## Mg16Co15SnGe16 (space group I-42m)
r2SCAN results
K_0: 87 GPa

## AgCr(SO4)2 (space group C2/m)
r2SCAN+rVV10 results
K_0: 63 GPa

## O28Ta8WZn7 (space group #1)
r2SCAN results
K_0: 132 GPa

## OSc3Zr (space group #8)
PBEsol results
K_0: 91 GPa